Calculated properties

tetragonal BaCdAsH [P4/nmm, tetragonal] | HSE06 hybrid DFT | formation enthalpy: -0.7 eV atom⁻¹
cubic ordered Na$_{0.25}$Li$_{0.75}$H [Pm$\bar{3}$m, cubic] | HSE06@PBE | calculated bandgap: 4.5 eV